DFT results

TaFeAuAl in F-43m
functional: LDA
remark: not the ground state
density of states within about 0.2 eV of the Fermi level: 0.710 states/eV per atom
mean Fermi velocity: 3.514 10⁵ m/s
spin polarisation near the Fermi level: -25.39 %
largest spin moment on one atom: 1.273 μB

Ba2InO3F in P4/nmm, +2% biaxial strain in the (001) plane, other dimensions held
functional: GW (G0W0 from HSE06)
theoretical smallest direct gap: 4.755 eV

Cd3Sn2Se4Te in No. 160
functional: r²SCAN
energy of formation: -0.50 eV per atom

Sc2NiAl in Pmm2
functional: PBEsol
remark: without LO-TO splitting
top optical phonon: 370 cm⁻¹

BaSr2MgTe4 in No. 65
functional: r²SCAN
volume: 36.1 Å³ per atom

Ru2AgNi in No. 99
functional: MS1
volume: 13.6 Å³ per atom

Cs6OS2 in No. 164
functional: r²SCAN
mean electronic relative permittivity: 3.835
long-wavelength refractive index (mean over directions): 1.958
birefringence (extraordinary less ordinary index): 0.011

CuAuAl2O4 in No. 187, 1/1 superlattice
functional: WC
theoretical band gap: 1.03 eV

Sr2OTe in No. 129, in the unit cell of Ba2OTe
functional: r²SCAN
remark: doubtful: two programs disagree under PBEsol
mean distance to the nearest neighbour: 2.755 Å

VMoSi2 in No. 25, in the unit cell of TiMoSi2
functional: PBEsol
electron-phonon coupling constant λ: 0.493
electrons' mean free path at 300 K: 4.245 nm

GeSiO4 in P2221
functional: r²SCAN
energy of formation: -2.37 eV per atom

AlGa3C2O2 in No. 42
functional: MS2
remark: doubtful: it includes the strain energy of another functional's geometry
energy of formation: -0.72 eV per atom